Interstitial O next to a vacancy of Ta in Al3Ta in I4/mmm (D022 structure) was studied in PBEsol (remark: not checked against measurements), where its relative formation energy of O (most stable site = 0) under extreme Al-rich conditions, at which a native defect forms at no energy cost equals 0.00 eV, its relative formation energy of O (most stable site = 0) under extreme Ta-rich conditions, at which a native defect forms at no energy cost equals 0.37 eV and its E_f − E_f,min for O sites at mid-range chemical potentials equals 0.00 eV.

An O–vacancy defect pair (O_{i}–Vac_{Al}) in tetragonal VAl3 in I4/mmm, tetragonal (vacancy on the 4d Al site, D022 structure) was studied in PBEsol (remark: not checked against measurements; it's magnetic in only some functionals), where its relative formation energy of O (most stable site = 0) under extreme Al-rich conditions, at which a native defect forms at no energy cost equals 3.11 eV, its relative formation energy of O (most stable site = 0) under extreme V-rich conditions, at which a native defect forms at no energy cost equals 0.72 eV and its E_f − E_f,min for O sites at mid-range chemical potentials equals 1.61 eV.